Calculated properties

PBE gives fluorite magnesium fluoride a highest Γ-point phonon frequency of the simulation cell of 464.4 1/cm.
MACE-MPA-0 (machine-learned potential) predicts that trigonal NiCu$_{2}$Al intermetallic [P3m1, No. 156] has a c$_{44}$ of 56.32 GPa, a Poisson's ratio from the Hill-averaged bulk and shear moduli of 0.329, an aggregate compressional wave velocity V$_{P}$ of 5.351 km/s, an aggregate shear-wave velocity V$_{S}$ of 2.704 km/s and a Debye temperature (elastic) of 390.6 K.